First-principles data

Formula & System & Method & Remark & Result \\
\hline
hydroxylated monoclinic HfO$_{2}$($\bar{1}$11) surface (2.3 terminal OH/nm², 2.3 bridging OH/nm²) & N atom (bonded to H, C and Si, and to Hf of the surface; one of 2 alike) of intact adsorbed SiH2(NHtBu)2, surface coverage 0.76 nm⁻² & PBEsol ΔSCF on r²SCAN+rVV10 geometries & its lab check passed, but had no case like this & N 1s binding energy (referenced to the vacuum level of the adsorbate-free surface, calibrated to one measured line) 402.82 eV \\
(101) surface of α-cristobalite SiO$_{2}$ with a single-silanol density of 4.9 nm⁻² & N atom (in C6H16MoN3; bonded to 2 C and Mo) of the adsorbed product of the step O-Mo(NtBu)2(NMe2)* → O-Mo(NtBu)(NMe2)(NH)* + Me2C=CH2 (earlier: Mo(NtBu)2(NMe2)2 binds at O-H and loses NMe2 as HNMe2), surface coverage 0.61 nm⁻² & r²SCAN+rVV10 & the product may have lower forms & interatomic distance between bonded N and C atoms 1.45 Å; interatomic distance between bonded N and Mo atoms 1.93 Å; vertical offset Δz from the highest non-H atom of the pre-adsorption surface 2.1 Å \\